First-principles data

- K2Hg2PtCl8 (space group C2/m, no. 12): r2SCAN shifted to the HSE06 gap + spin-orbit coupling lowest photon energy with direct absorption coefficient α_dir ≥ 1 μm⁻¹ 3.11 eV, calculated onset–gap separation (E_onset − E_gap) 0.23 eV, lowest photon energy with direct absorption coefficient α_dir ≥ 10 μm⁻¹ 5.33 eV, coefficient of direct absorption for 589 nm light 0.00 per μm, ideal solar cell efficiency for a 0.5 μm thick absorber with direct absorption only 3.2 %
- C7H12Cl3CuNO (space group P-1, no. 2): r2SCAN+rVV10 shifted to the HSE06 gap refractive index at 589 nm in a direction 46° from the a axis 1.56, refractive index at 589 nm in a direction 56° from the a axis 1.81, principal index of refraction at λ = 589 nm with vibration direction 32° from c 1.84